Calculated properties

## Na₂TlBiBr₆ (R3, rhombohedral)
r2SCAN+rVV10 results
electrons per atom (filled shells, Br 4p): 5.5
band centre from the valence band top (filled shells, Br 4p): -1.73 eV

## Ba₃Ag₃In₂ (Cmcm, orthorhombic)
r²SCAN results
electrons per atom (filled shells, Ba 5p): 6.0
band centre from the Fermi level (filled shells, Ba 5p): -14.17 eV
electrons per atom (filled shells, Ag 4d): 9.9
band centre from the Fermi level (filled shells, Ag 4d): -4.82 eV
electrons per atom (filled shells, In 5s): 1.6
band centre from the Fermi level (filled shells, In 5s): -5.26 eV

## BiSb₃ (Pmm2, orthorhombic)
r2SCAN+rVV10 results
electrons per atom (filled shells, Bi 6s): 1.9
band centre from the Fermi level (filled shells, Bi 6s): -11.23 eV
electrons per atom (filled shells, Bi 6p): 3.0
band centre from the Fermi level (filled shells, Bi 6p): -3.40 eV
electrons per atom (filled shells, Sb 5s): 1.8
band centre from the Fermi level (filled shells, Sb 5s): -9.31 eV

## SrLaAgZn (P4mm, tetragonal)
r²SCAN results
electrons per atom (filled shells, La 5d): 2.7
band centre from the Fermi level (filled shells, La 5d): -1.63 eV
electrons per atom (filled shells, La 4f): 0.2
band centre from the Fermi level (filled shells, La 4f): -1.20 eV
electrons per atom (filled shells, Ag 4d): 9.8
band centre from the Fermi level (filled shells, Ag 4d): -4.97 eV

## Pd₃Pb₂As (Cmc2₁, orthorhombic)
r²SCAN results
electrons per atom (filled shells, Pd 4d): 9.2
band centre from the Fermi level (filled shells, Pd 4d): -3.23 eV
electrons per atom (filled shells, Pb 6s): 1.7
band centre from the Fermi level (filled shells, Pb 6s): -8.48 eV
electrons per atom (filled shells, Pb 6p): 2.3
band centre from the Fermi level (filled shells, Pb 6p): -3.01 eV

## RuBr₂Cl₂ (Cmmm, orthorhombic)
r2SCAN+rVV10 results
electrons per atom (filled shells, Ru 4d): 6.5
band centre from the valence band top (filled shells, Ru 4d): -2.89 eV
electrons per atom (filled shells, Br 4p): 5.1
band centre from the valence band top (filled shells, Br 4p): -2.70 eV
electrons per atom (filled shells, Cl 3p): 5.3
band centre from the valence band top (filled shells, Cl 3p): -2.36 eV

## Sc₆CSe₂ (P2₁/c, monoclinic)
r²SCAN results
electrons per atom (filled shells, Sc 3d): 1.9
band centre from the Fermi level (filled shells, Sc 3d): -1.74 eV
electrons per atom (filled shells, C 2p): 3.5
band centre from the Fermi level (filled shells, C 2p): -2.72 eV
electrons per atom (filled shells, Se 4p): 4.6
band centre from the Fermi level (filled shells, Se 4p): -5.30 eV

## CaScIn (P6₃/mmc, hexagonal)
r²SCAN results
electrons per atom (filled shells, Sc 3d): 1.8
band centre from the Fermi level (filled shells, Sc 3d): -1.18 eV
electrons per atom (filled shells, In 5s): 1.4
band centre from the Fermi level (filled shells, In 5s): -5.61 eV
electrons per atom (filled shells, In 5p): 3.3
band centre from the Fermi level (filled shells, In 5p): -1.52 eV

## CsRbZrTe₃ (C2/c, monoclinic)
r2SCAN+rVV10 results
electrons per atom (filled shells, Cs 5p): 6.0
band centre from the valence band top (filled shells, Cs 5p): -8.77 eV
electrons per atom (filled shells, Rb 4p): 6.0
band centre from the valence band top (filled shells, Rb 4p): -11.32 eV
electrons per atom (filled shells, Zr 4d): 2.8
electrons per atom (filled shells, Te 5s): 1.8

## NiIr₈ (I4/mmm, tetragonal)
r²SCAN results
electrons per atom (filled shells, Ni 3d): 8.8
band centre from the Fermi level (filled shells, Ni 3d): -2.14 eV
electrons per atom (filled shells, Ir 5d): 7.8
band centre from the Fermi level (filled shells, Ir 5d): -4.03 eV

## Rb₃TiF₆ (P-1, triclinic)
r2SCAN+U results
electrons per atom (filled shells, Rb 4p): 6.0
band centre from the valence band top (filled shells, Rb 4p): -11.54 eV
electrons per atom (filled shells, Ti 3d): 2.0
band centre from the valence band top (filled shells, Ti 3d): -3.66 eV
electrons per atom (filled shells, F 2p): 5.7
band centre from the valence band top (filled shells, F 2p): -5.53 eV

## Mg2Ir5BeB2 (P4/mbm)
r²SCAN results
electrons per atom (filled shells, Ir 5d): 8.1
band centre from the Fermi level (filled shells, Ir 5d): -3.07 eV
electrons per atom (filled shells, B 2p): 2.6
band centre from the Fermi level (filled shells, B 2p): -5.26 eV